DFT results

one Hf atom on free-standing monolayer 1H-MoS2 with O in place of both S atoms of one column | RPBE on r2SCAN+rVV10 geometries (remark: the same calculation in r2SCAN+rVV10 missed its lab check; the atom pulls one of the sheet's from its place) | E_ads at the most favorable site, referenced to the isolated atom, positive for binding: 4.38 eV | ETS (through-sheet penetration, free atom = 0): -0.75 eV | most favourable site energy, adatom on the perfect sheet taken as zero: -2.44 eV | transition-state energy of through-layer migration, adatom on the pristine layer as reference: 1.19 eV
gaseous MnCp(C2Me2)(CO)⁻, quartet, anion of: (2-butyne)(carbonyl)(cyclopentadienyl)manganese | r2SCAN-D4//ωB97X-D3(BJ) (remark: a ground state's spin is unsure) | Eel(doublet) − Eel(quartet): -0.06 eV
tetragonal SrTiO₃, Ti-site Zn (Zn_Ti), charge -1, spin 1/2, about C1 symmetry, nucleus: O with 1 Ti at 1.82 Å, 1 Zn at 2.05 Å and 4 Sr at 2.68 to 2.84 Å, 2.93 Å from the atom with the most spin, mean of 2 alike | r2SCAN on HSE06 geometries (remark: this charge is never the stable one; some of the distortion may be the host's own; in a test radical the isotropic part was over 25% off the all-electron value) | ¹⁷O A_iso: -4.29 MHz | ¹⁷O anisotropic HFCC A_aniso (A∥ = A_iso + 2A_aniso): -2.62 MHz
Ni₂Si (Pnma, No. 62), Si-site In (In_Si), Δμi ≤ 0 and vacancy E_f ≥ 0 as the only bounds on the rich limits, no limits from other compounds | RPBE on r2SCAN geometries (remark: not checked against measurements) | dissolution energy of In from bulk In (Ni-rich): 0.30 eV | dissolution energy of In from bulk In (Si-rich): 1.84 eV